{"compound": "Co2SrP2", "space_group": "I4/mmm, #139", "system": "wavelength: 633, thickness: 10", "method": "PBEsol, for the best-conducting or the mean polarisation", "remark": "above a zero of ε1 at 1.59 eV that is too damped to count", "lowest plasmon energy (best-conducting or mean polarization) [eV]": 15.91}